hybrid DFT (HSE06) predicts that a random solid solution of (VxTi1−x)2O3 (x = 0.25) [C2/c] (remark: The cell didn't keep the structure that is given, since the atoms of one kind of site moved 0.10 Å together, so its values are those of a distorted form) has a computed E_gap of 1.4 eV.
hybrid DFT (HSE06) gives a random solid solution of YNbxTa1−xO4 (x = 0.25) [C2/c] a computed E_gap of 5.4 eV.
hybrid DFT (HSE06) predicts that a random solid solution of Ca(VxSc1−x)2O4 (x = 0.125) [P21/c] has a computed E_gap of 3.0 eV.
r2SCAN+rVV10 gives In1 Si1 Te3 [P-31m] a computed E_gap of 0.7 eV.
hybrid DFT (HSE06) predicts that a random solid solution of FeGaO3 [R-3c] has a computed E_gap of 3.6 eV. Experiment gives undoped FeGaO3 (Pna21) a band gap of 2.3 eV (approximate value).
hybrid DFT (HSE06) gives a random solid solution of (AlxCo1−x)2O3 (x = 0.9375) [R-3c] a computed E_gap of 4.8 eV.
hybrid DFT (HSE06) gives a random solid solution of ZnxSn1−xS (x = 0.867) [F-43m] (remark: The cell didn't keep the structure that is given, since its atoms moved up to 1.1 Å from their sites, so its values are those of a distorted form) a computed E_gap of 2.0 eV.
hybrid DFT (HSE06) predicts that a random solid solution of Al4C1.875Si1.125 [P1] (remark: The cell didn't keep the structure that is given, since its atoms moved up to 1.7 Å from their sites and it was strained by 4%, so its values are those of a distorted form) has a computed E_gap of 0.5 eV.
r2SCAN+U gives F6 V1 Zr1 [Fm-3m] a computed E_gap of 2.4 eV.
hybrid DFT (HSE06) gives a random solid solution of MoxCr1−xSi2 (x = 0.119) [P6222] a computed E_gap of 1.3 eV.
DFT (r2SCAN) predicts that Ba3 Ge1 O5 [P4/ncc] has a computed E_gap of 3.8 eV.
hybrid DFT (HSE06) predicts that a random solid solution of LaxY1−xVO3 (x = 0.375) [P21/c] has a computed E_gap of 2.5 eV.
hybrid DFT (HSE06) gives a random alloy of Hf0.5Ti0.5S3 [P21/m] a computed E_gap of 1.5 eV.
r2SCAN+rVV10 predicts that Sn4 Te5 [P-3m1] has a computed E_gap of 0.0 eV.
hybrid DFT (HSE06) predicts that a random solid solution of GdTixAl1−xO3 (x = 0.25) [Pnma] has a computed E_gap of 2.5 eV.
r2SCAN+U gives SrNi4O8 [R-3m] a computed E_gap of 0.5 eV.
hybrid DFT (HSE06) gives a random solid solution of SrCaCuO3 [Immm] a computed E_gap of 3.2 eV.
DFT (r2SCAN) gives Ge1 O6 V2 [P-1] a computed E_gap of 0.0 eV.
hybrid DFT (HSE06) predicts that a random solid solution of AlxIr1−xF3 (x = 0.5) [R-3c] has a computed E_gap of 3.8 eV.
hybrid DFT (HSE06) gives a random solid solution of GdxY1−xAlO3 (x = 0.625) [Pnma] a computed E_gap of 7.0 eV.
hybrid DFT (HSE06) gives a random alloy of GeTe0.867Se0.133 [R3m] a computed E_gap of 0.8 eV.
hybrid DFT (HSE06) predicts that a random alloy of Ge0.75Pd0.25S [Pnma] (remark: The cell didn't keep the structure that is given, since its atoms moved up to 1.0 Å from their sites, so its values are those of a distorted form) has a computed E_gap of 0.4 eV.
r2SCAN+rVV10 gives Cr1 Pd1 Te4 [P2/m] a computed E_gap of 0.0 eV.